With RPBE//r2SCAN+rVV10, we obtain for the reaction SbH* → Sb* + H* (decomposition of an adsorbed fragment; the group's H moves to a surface Si atom that is two bonds from its site) bridging the two atoms of one dimer (Si and Si) on clean Si(001)-(2×1) apart from the reaction site (2.36 nm² cell) (remark: not checked against measurements) a reaction energy, E(products) − E(reactants) of -0.40 eV.